Computed values

Formula	Space group	Method	Result
MoWTaC3	#146	DFT-HSE06	near-Fermi-level density of states (DOS, window half-width ≈ 0.2 eV) 0.379 states/eV per atom
LaFe2SiP	I4mm	DFT-PBEsol	near-Fermi-level density of states (DOS, window half-width ≈ 0.2 eV) 0.589 states/eV per atom; Hill-averaged shear modulus GH 91.05 GPa; Hill-averaged Young's modulus 221.8 GPa; second-order elastic constant C11 286.8 GPa; second-order elastic constant C12 99.32 GPa; second-order elastic constant C13 86.43 GPa
VMn3In2C2	P3m1	DFT-r2SCAN	near-Fermi-level density of states (DOS, window half-width ≈ 0.2 eV) 0.332 states/eV per atom; spin polarization near EF -50.33 %; largest local magnetic moment (spin contribution) 2.909 μB
Sc6O	P-31m	DFT-r2SCAN	near-Fermi-level density of states (DOS, window half-width ≈ 0.2 eV) 1.438 states/eV per atom